Calculated properties

AlAgY [Imm2] / PET-OMat-S (machine-learned potential) / formation energy from the elements -0.46 eV atom⁻¹
MgCrIn4Se8 [R3m] / DFT-PBEsol / net spin moment 0.25 μB per atom